| formula | symmetry | system | functional | result |
|---|---|---|---|---|
| CaNiPt$_4$ | P$\bar{6}$m2 | (10$\bar{1}$0) slab | RPBE | RPBE ΔE$_{ads}$(*H) -0.64 eV; ΔE_OH* (RPBE) -0.84 eV; RPBE adsorption energy of H relative to that of OH 0.20 eV |
| SrCaTeSe | Pnma | - | r2SCAN+rVV10 | atomic volume 31.3 Å³ per atom |